Compound  Symmetry  Functional  Result
NbNi9Si2  P4/mmm  r2SCAN  unscreened Drude plasma energy 2.22 eV; minimum Drude plasma frequency over polarization directions 1.16 eV; lowest plasmon energy ħω_pl 19.14 eV; −Re(ε)/Im(ε) at a wavelength of 633 nm 0.18; solar-weighted absorptance of an optically thick sample 37 %; visible transmittance T_vis at a film thickness of 10 nm 16 %
C19H15FO2  P-1  r2SCAN+rVV10  electron density-of-states effective mass 14 m_0; effective DOS N_c (T = 300 K) 1.3e+21 cm^-3; energy offset of the second conduction band from the first 0.05 eV; effective mass of holes 23 m_0; m*_DOS,h 11 m_0; effective DOS N_v (T = 300 K) 8.8e+20 cm^-3